Simulation summary

BaSr₂CoSi₂O₈ (space group P3̄m1, No. 164) by CAM-B3LYP (remark: doubtful: the result may have an error that comes from the set-up or the analysis) => atomic volume 13.3 A^3/atom